Computed values

Task: estimate the r2SCAN result for Ba(BF4)(PF6) (P-62m).
Answer: ρ 3.18 g/cm3, E_hull (compound itself excluded from the hull) -13 meV per atom and cohesive energy 4.87 eV/atom

Q: What does r2SCAN+rVV10 give for monoclinic Ba3Si2As4 (No. 15)?
A: The formation energy per atom is -1.00 eV/atom.

Q: What does r2SCAN give for orthorhombic HfPt2Cu (No. 59)?
A: The formation energy per atom is -0.92 eV/atom.

Task: estimate the r2SCAN result for YNi4In6 (I-42m).
Answer: ρ 8.04 g/cm3, E_hull (compound itself excluded from the hull) -5 meV per atom, cohesive energy 3.71 eV/atom and Fermi-level density of states 0.28 per eV per atom